Calculated properties

| formula | symmetry | case | theory | result |
|---|---|---|---|---|
| SrCu₆As₄ | P-6m2 | - | optB86b-vdW | formation enthalpy -0.1 eV per atom |
| Pb₃CrO₆ | Cmc2₁ | - | DFT-r2SCAN | volume per atom 17 Å³/atom |
| Ti6PtSb | Pm-3 | (111) surface | DFT-r2SCAN | work function φ 3.5 eV |
| Hg₂Mo₂O₇ | P-1 | - | DFT-HSE06 | calculated direct gap Eg^dir 3.03 eV |
| (110)-oriented Pd₂Ag₅Au₂ surface | P-1 | - | DFT-r2SCAN | work function φ 4.7 eV |
| SnAsSe | C2/m | - | r2SCAN+rVV10 | compression modulus 25 GPa |
| (10-10)-oriented Ti₃Al surface | P6₃/mmc | - | DFT-r2SCAN | work function φ 3.5 eV |
| Mn₇C₃ | Pnma | - | DFT-r2SCAN | magnetic moment 0.0 μ_B/atom |